1. Cd5SSeTe3 (space group No. 1), Ga on the Cd site (next to 1 S, 2 Se and 1 Te), 1 in 15: r2SCAN a-axis lattice constant 4.494 Å, unit-cell parameter b 6.279 Å, unit-cell edge length c 11.85 Å, average of the 4 shortest interatomic distances from the doping site 2.596 Å, change in cell volume per atom -0.165 %
2. PdTeSe (space group No. 11), neutral Se interstitial, 48-atom cell, from the pure elements: PET-OMat-S (machine-learned potential) formation energy 1.47 eV
3. YbMgGe (space group No. 62), neutral Mg-on-Ge antisite defect, 24-atom cell: LAK electronic density of states near the Fermi level (within about 0.4 eV) 0.258 states/eV per atom
4. YAuCuSi2 (100) (space group No. 119), 8.1 Å film: PBEsol surface energy σ 1.60 J/m²
5. SrSnS2 (010) (space group No. 8), 11.7 Å film: PBEsol E_vac − E_VBM 3.69 eV
6. Li4BaAs2 (space group No. 166), Te on the As site, 1 in 14: N12 substitutional energy -0.49 eV
7. ZnCdAs4 (space group No. 22): HSE06 calculated band gap Eg 1.08 eV
8. Ca2Pt3Cu (space group R-3m): r2SCAN electronic density of states near the Fermi level (within about 0.4 eV) 0.470 states/eV per atom